Simulation summary

## PbTiO3 (P4mm), at 12 GPa
GGA-PBE results
calculated energy gap: 1.6 eV

## chalcopyrite-type LiPN$_2$
GW (G0W0@PBE) results
calculated smallest valence-to-conduction band gap at the same k-point: 6.192 eV

## Pt (Fm$\bar{3}$m)
GGA-PBE results
average DOS within approximately ±0.2 eV of the Fermi level: 1.902 states/eV per atom
avg. Fermi velocity v$_F$: 4.104 10⁵ m/s
polarization-averaged intraband plasma energy: 8.405 eV
ρ$_{0λ}$ averaged over transport directions: 3.643 10⁻¹⁶ Ω m²
observed: plasma energy 6.6 eV (300 K, infrared Drude fit)

## YTaS$_4$ (P2/c)
GGA-PBEsol results
formation enthalpy: -1.4 eV atom⁻¹